GaAlPSb (Cm), (010) surface, 6.1 Å film; HSE06; VBM depth below vacuum 5.5 eV
ordered InSe0.75S0.25, two-dimensional structure; HSE06 (remark: doubtful); VBM depth below vacuum 6.5 eV
MgLiCsS2 (I-4m2, no. 119), (100)-oriented surface, d_slab = 8.3 Å; PBEsol; VBM depth below vacuum 5.1 eV
Sr2Sb (I4/mmm, no. 139), (100)-oriented surface, d_slab = 4.9 Å; EV93; VBM depth below vacuum 2.1 eV
wurtzite magnesium sulfide, (11-20)-oriented surface, d_slab = 14.1 Å; HSEsol; VBM depth below vacuum 7.2 eV
ordered Mg0.2Zn0.8Se0.8Te0.2 (Cm, no. 8), (010)-oriented surface, d_slab = 4.1 Å; PBEsol; VBM depth below vacuum 5.8 eV
KGeNO (Pca21, no. 29), (100)-oriented surface, d_slab = 11.5 Å; HISS+SOC; VBM depth below vacuum 6.0 eV
InGaPSb (Cm), (010) surface, 8.5 Å film; MS-B86bl; VBM depth below vacuum 4.9 eV
ordered In0.5GaAl0.5O3 (C2/c, no. 15), (100)-oriented surface, d_slab = 9.3 Å; vdW-DF2; VBM depth below vacuum 7.5 eV
CrSCl (P3m1), sheet, 2 layers; HLE17 (remark: doubtful); VBM depth below vacuum 8.1 eV
ordered MoS1.25Se0.5Te0.25 (Pm, no. 6), two-dimensional structure, 1L nanosheet; r2SCAN+D3(BJ) (remark: doubtful); VBM depth below vacuum 5.5 eV
scandium niobate (C2/m, no. 12), (110)-oriented surface, d_slab = 7.4 Å; WC; VBM depth below vacuum 7.1 eV
Mo2WS4Te2 (Cm, no. 8), two-dimensional structure, 1L nanosheet; r2SCAN+D3(BJ); VBM depth below vacuum 5.4 eV
BiHgAs (R3m, no. 160), (11-20)-oriented surface, d_slab = 8.0 Å; HSE06 (remark: doubtful: this k-mesh is coarse for a metal); VBM depth below vacuum 4.6 eV
InYSe3 (P21/m, no. 11), (010)-oriented surface, d_slab = 4.1 Å; HSE12; VBM depth below vacuum 6.5 eV
ordered AlAs0.4Sb0.6 (R3m, no. 160), (11-20)-oriented surface, d_slab = 4.2 Å; r2SCAN; VBM depth below vacuum 5.6 eV
SnGe2Se2Te (Cmc21), (110) surface, 11.4 Å film; r2SCAN; VBM depth below vacuum 4.6 eV
ScSe2 (C2/m, no. 12), (001)-oriented surface, d_slab = 10.4 Å; LDA; VBM depth below vacuum 5.3 eV
ordered LiBa0.5Sr0.5Sb (P-3m1, no. 164), (11-20)-oriented surface, d_slab = 12.1 Å; r2SCAN; VBM depth below vacuum 3.7 eV
B5PAs3Sb (R3m, no. 160), (11-20)-oriented surface, d_slab = 3.4 Å; MS-PBEl; VBM depth below vacuum 5.5 eV
MgCaSbI (R-3m, no. 166), two-dimensional structure, 2-layer; rMS-RPBEl; VBM depth below vacuum 5.2 eV
Ca4PBr5 (C2/m, no. 12), (010)-oriented surface, d_slab = 8.3 Å; r2SCAN; VBM depth below vacuum 4.4 eV
copper(II) tantalate (Imm2, no. 44), (100)-oriented surface, d_slab = 8.5 Å; HSEsol; VBM depth below vacuum 8.1 eV
InNaSi2O6 pyroxene, (001)-oriented surface, d_slab = 5.1 Å; r2SCAN; VBM depth below vacuum 6.2 eV
NaTaN2 (I-42d), (110) surface, 11.3 Å film; r2SCAN+D3(BJ)-ATM; VBM depth below vacuum 3.9 eV
RbSbF3Br (P-1), (010) surface, 6.8 Å film; r2SCAN; VBM depth below vacuum 6.2 eV
tellurium dioxide (Fdd2, no. 43), (010)-oriented surface, d_slab = 10.6 Å; r2SCAN; VBM depth below vacuum 6.1 eV
SrAl2Te4 (P4/nbm), (101) surface, 7.7 Å film; BLYP; VBM depth below vacuum 5.1 eV
RuPSe (P21/c), (010) surface, 11.8 Å film; sX-LDA; VBM depth below vacuum 5.1 eV
AlAuS2 (C2/c, no. 15), (001)-oriented surface, d_slab = 5.8 Å; mTASK; VBM depth below vacuum 6.1 eV
La5As4Bi (R-3m, no. 166), (11-20)-oriented surface, d_slab = 4.4 Å; PBEsol; VBM depth below vacuum 3.6 eV
Li2Ba2SbBi (P-6m2, no. 187), (11-20)-oriented surface, d_slab = 7.4 Å; PBEsol; VBM depth below vacuum 3.3 eV